{"formula": "LiBeP (lithium beryllium phosphide)", "sg": "P4/nmm", "xc": "GW (G₀W₀@PBE)", "theoretical lowest direct bandgap [eV]": 2.413}
{"formula": "Cd2SnPbBi4 intermetallic", "sg": "I-4", "xc": "r2SCAN", "crystal density [g/cm³]": 7.370, "mean nearest-neighbor separation [Å]": 2.919, "lattice parameter a [Å]": 6.792, "unit-cell parameter c [Å]": 13.55, "average nearest-neighbor distance around Sn (CN = 4) [Å]": 2.930, "average nearest-neighbor distance around Pb (CN = 4) [Å]": 3.015}
{"formula": "AlGa2PO7", "sg": "Cm", "xc": "r2SCAN", "average nearest-neighbor distance around Al (CN = 5) [Å]": 1.865, "average nearest-neighbor distance around Ga (CN = 5) [Å]": 1.930}
{"formula": "CsPbTlCl6 (cesium lead thallium chloride)", "sg": "P312", "case": "+2% biaxial strain in (11-20), no Poisson relaxation", "xc": "PBEsol", "lowest zone-center optical phonon frequency (negative if imaginary) [1/cm]": 12.24, "orientationally averaged electronic relative permittivity ε_r,∞": 2.993, "orientationally averaged refractive index in the long-wavelength limit": 1.730}
{"formula": "Li3AgSi2O6", "sg": "P21", "case": "at the lattice parameters of Li3AgGe2O6", "xc": "CAM-B3LYP", "theoretical electronic band gap [eV]": 6.98}
{"formula": "GaAlB2N4", "sg": "R3m", "case": "+2% biaxial strain in the (0001) plane, other dimensions held", "xc": "HSE06+BSE", "binding energy of the first direct exciton [eV]": 0.402, "lowest optically allowed excitonic transition energy [eV]": 4.344, "index of refraction n at a wavelength of 589 nm accounting for electron-hole attraction": 2.253}
{"formula": "Cu2GeSTeSe", "sg": "P21", "xc": "r2SCAN", "lowest zone-center optical phonon frequency (negative if imaginary) [1/cm]": 48.76}
{"formula": "Cu2HgTiSSe3", "sg": "Cm", "xc": "SevenNet-l3i5+D3(BJ) (machine-learned potential)", "lowest zone-center optical phonon frequency (negative if imaginary) [1/cm]": 28.14}
{"formula": "Ga2As2STe5", "sg": "R3m", "xc": "rVV10", "density of states within about 0.2 eV of the Fermi energy [states/eV per atom]": 0.332}
{"formula": "ordered Cd0.25Hg0.75Te", "sg": "Amm2", "case": "under +5.4% shear between [001] and [100]", "xc": "PET-MAD-S 1.6 (machine-learned potential)", "energy difference ΔE with respect to the unstrained lattice [meV atom⁻¹]": 6.134, "shear stress [GPa]": 1.053}
{"formula": "ordered Ga0.75Al0.25P", "sg": "Pmm2", "xc": "r2SCAN", "average volume per atom [A^3/atom]": 20.3}
{"formula": "Hg2PtCu3 intermetallic", "sg": "P-3m1", "xc": "PBEsol", "bulk modulus K [GPa]": 152}